Computed values

- Al$_2$Pt$_5$Y (#139): MACE-MPA-0 (machine-learned potential) (remark: without LO-TO splitting) highest optical phonon frequency at Γ 301 cm-1